crystal, symmetry, system, method, quadrupole coupling constant CQ(²⁷Al) [MHz], spin density integrated over the atom's Voronoi cell [electrons]
α-Al2O3, R-3c, "La on Al's site next to Zn on Al's site, charge 0, spin 1/2, about C1 symmetry, nucleus: Al with 6 O at 1.85 to 1.96 Å, 1.9 Å from the atom with the most spin", PBEsol on HSE06 geometries, 2.60, 0.002
wurtzite AlN, P63mc, "Ge on Al's site next to Ti on Al's site, charge +1, spin 1/2, about Cs symmetry, nucleus: Al with 4 N at 1.87 to 1.90 Å, 2.97 Å from the atom with the most spin, mean of 2 alike", r2SCAN on HSE06 geometries, 3.46, 0.003